Computed values

Crystal; Space group; Case; Method; Result
FePd₆Cu₂; Fmmm; -; r2SCAN; net magnetization 0.53 μB per atom
Au₆Cu₃Ga₂; P-1; (100) surface, 4.6 Å thick; PBEsol; "average nearest-neighbor distance 2.536 Å; film thickness t from the outermost nuclear positions 2.887 Å; minimum interatomic distance 2.472 Å"
BaYF₅; C2/c; Cl on the F site (2-fold site), 1 out of 20; HSE06; "a-axis lattice constant 4.610 Å; unit-cell parameter b 16.11 Å; unit cell dimension c 5.931 Å; average nearest-neighbor distance at the 2-coordinate dopant site 2.729 Å; atomic volume change ΔΩ/Ω0 3.831 %"
Zr2Ta2MoC5; C2/m; neutral Zr vacancy, 30-atom cell, from the pure elements; r2SCAN; E_form 5.77 eV
Rh₆In₃B₂Sn₂; P-62m; -; HISS; DOS near EF (about ±0.4 eV) 0.262 states/eV per atom
Rh₂In₂Sn; -; (10-10)-oriented film, approximately 8 Å thick, indexed in the ordered unit cell, with Al on the outermost In sites; HSE06; calculated bandgap 0.00 eV
CaAg₂In; Fm-3m; -; r2SCAN; "DOS near EF (about ±0.2 eV) 0.414 states/eV per atom; ⟨vF⟩ 8.418 10⁵ m/s"
NiCl2; P63mc; sheet, 3 layers; rVV10; CBM effective mass 1.21 m0
RuCo₃Cu₂; Amm2; -; r2SCAN; "DOS near EF (about ±0.4 eV) 0.849 states/eV per atom; spin polarisation in the vicinity of the Fermi level -41.45 %; max. atomic spin moment ms 1.970 Bohr magnetons"
L12 TiAl3; Pm-3m; Na substituting for Ti, 1 in 8; TM; DOS near EF (about ±0.4 eV) 0.479 states/eV per atom
MgCd₂S₃; Immm; (010) surface, 10.7 Å thick; HSE06; ionization potential (IP) 5.69 eV
PdAsN; P2₁3; -; r2SCAN; "mass density 8.035 g/cm³; average nearest-neighbor distance 1.953 Å; a-axis lattice constant 5.446 Å; average N nearest-neighbor distance 1.814 Å; average As nearest-neighbor distance 1.814 Å"
Hf2Ta2GaSi; C2; -; PBEsol; "DOS near EF (about ±0.4 eV) 0.466 states/eV per atom; isotropic shear modulus μ (Hill approximation) 115.2 GPa; Hill Young's modulus EH 283.4 GPa; ΔE_mix vs. Ima2 HfTaGa and Ima2 HfTaSi -2.673 meV/atom; polycrystalline Poisson's ratio ν (Hill average) 0.230; polycrystalline P-wave velocity 5.004 km/s"
Mg₂LaZn₂; -; (100)-oriented film, around 9 Å in thickness, indices relative to the ordered structure's axes; PBEsol; "a-axis lattice constant 4.314 Å; unit-cell parameter b 11.99 Å; average nearest-neighbor distance 2.717 Å; vertical height h between the lowest and highest atoms 6.435 Å"
TaRh₅Ga₄; P4/mmm; Cd on the Ga site (site 2 of 2), 1 out of 16; PBEsol; DOS near EF (about ±0.4 eV) 0.372 states/eV per atom
Ta₂GaC; R3m; -; optPBE-vdW; formation energy -0.53 eV per atom